First-principles data

We ran TASK on an O vacancy plus added NH near the interface between amorphous HfO2 and the amorphous In2O3 beneath it (within non-crystalline In2O3, 2.4 Å from interface no. 1) (remark: one site in one model; the glass itself may hold the carrier; the passivant doesn't stay bonded at the defect; the defect moves or rebonds away from this site; includes a wider rearrangement of the stack; the same calculation in HSE06 missed its lab check) and found that its transition level above valence band of amorphous In2O3 (+6/+5) is 0.39 eV and its transition level above valence band of amorphous In2O3 (+5/+3) is 0.64 eV.